First-principles data

Within r2SCAN meta-GGA, La2YIn3 (P4/mmm, tetragonal) is found to have a ρλ along the worst axis of 48.9 ×10⁻¹⁶ Ω m².
Co2Pd5Pt4 (P2/m, monoclinic) was studied in r2SCAN meta-GGA, where its ρλ along the worst axis equals 17.2 ×10⁻¹⁶ Ω m² and its spin polarization of the current equals 28 %.
Within r2SCAN meta-GGA, Sc2Pd3Ge2 (C2/m) is found to have a ρλ along the worst axis of 27.3 ×10⁻¹⁶ Ω m².
Within r2SCAN meta-GGA, LaPtIn (Pnma) is found to have a ρλ along the worst axis of 35.7 ×10⁻¹⁶ Ω m².
Within r2SCAN meta-GGA, RhPd2 (Immm, orthorhombic) is found to have a ρλ along the worst axis of 10.1 ×10⁻¹⁶ Ω m² and a spin polarization of the current of 21 %.
Within r2SCAN meta-GGA, Ta4WC5 (R-3m, rhombohedral) is found to have a ρλ along the worst axis of 9.05 ×10⁻¹⁶ Ω m².
Within r2SCAN meta-GGA, FeAl5 (Pmma, orthorhombic) is found to have a ρλ along the worst axis of 38.1 ×10⁻¹⁶ Ω m².
BaSrZn (P4/mmm, tetragonal) was studied in r2SCAN meta-GGA, where its ρλ along the worst axis equals 65.0 ×10⁻¹⁶ Ω m².
Within r2SCAN meta-GGA, Pt2Sb (Aea2, orthorhombic) is found to have a ρλ along the worst axis of 24.4 ×10⁻¹⁶ Ω m².
Within r2SCAN meta-GGA, ScMoSi (Pnma, orthorhombic) is found to have a ρλ along the worst axis of 33.2 ×10⁻¹⁶ Ω m².
Within r2SCAN meta-GGA, Mg2IrCu (P4/mmm, tetragonal) is found to have a ρλ along the worst axis of 13.9 ×10⁻¹⁶ Ω m².
Cu3Ag2Ga8 (P2/m, monoclinic) was studied in r2SCAN meta-GGA, where its ρλ along the worst axis equals 14.1 ×10⁻¹⁶ Ω m².
Au2Bi3 (P21/m, monoclinic) was studied in r2SCAN+rVV10, where its ρλ along the worst axis equals 26.1 ×10⁻¹⁶ Ω m².
Within r2SCAN meta-GGA, Ni12GaAs3 (P4/mmm) is found to have a ρλ along the worst axis of 29.6 ×10⁻¹⁶ Ω m².
Y4MgCu3 (Pmmm, orthorhombic) was studied in r2SCAN meta-GGA, where its ρλ along the worst axis equals 23.2 ×10⁻¹⁶ Ω m².
Within r2SCAN meta-GGA, PdCu6Au (P-6m2, hexagonal) is found to have a ρλ along the worst axis of 11.1 ×10⁻¹⁶ Ω m².